Computed values

[r2SCAN+rVV10] In2B2PAs3 (space group Cm, #8), v_As[0] (next to 2 B), 32-atom cell, from the pure elements: ΔEf = 0.81 eV
[r2SCAN+SOC] SrCaZn2As3 (space group P-1), neutral Zn-on-As antisite (7-fold site), 28-atom cell, from the pure elements (remark: doubtful: it includes the strain energy of another functional's geometry): ΔEf = 2.68 eV
[PBEsol] Ba3SnS4 (space group Pmm2), neutral S vacancy (next to 5 Ba and 1 Sn), 32-atom cell, from the pure elements: ΔEf = 3.71 eV
[HSE06] KMnCl3 (space group P2_1/m, #11), Mn_i[0], 30-atom cell, from the pure elements (remark: not the ground state; doubtful: it includes the strain energy of another functional's geometry): ΔEf = 2.91 eV
[rVV10] ZrSnPt3Se10 (space group P3m1), neutral Se vacancy (site 5 of 10), 45-atom cell, from the pure elements: ΔEf = 0.98 eV
[HSE06] Mg2CoAl3 (space group P63/mmc), neutral Al vacancy, 36-atom cell, from the pure elements (remark: doubtful: it includes the strain energy of another functional's geometry): ΔEf = 1.18 eV
[LDA] Ba2IrCu (space group R3m, #160), Cu_Ir[0], 28-atom cell, from the pure elements (remark: doubtful: it includes the strain energy of another functional's geometry): ΔEf = 0.33 eV
[PET-OMAD-S (machine-learned potential)] ordered W0.5Mo0.5Ru3 (space group P-3m1, #164), Mo_W[0], 48-atom cell, from the pure elements: ΔEf = 0.04 eV
[PBEsol] Nb5SnGe2 (space group Fmmm), neutral Sn interstitial, 32-atom cell, from the pure elements: ΔEf = 4.98 eV
[r2SCAN] TiFeSi (space group Pnma, #62), v_Si[0], 24-atom cell, from the pure elements: ΔEf = 4.73 eV
[HSE06+D3(BJ)] Nb2WS5Se (space group Cm, #8), v_Nb[0], 36-atom cell, from the pure elements (remark: doubtful: it includes the strain energy of another functional's geometry): ΔEf = 7.20 eV
[LDA] In2Al3P2As3 (space group Cm, #8), Al_P[0] (next to 4 Al), 30-atom cell, from the pure elements (remark: doubtful: it includes the strain energy of another functional's geometry): ΔEf = 3.52 eV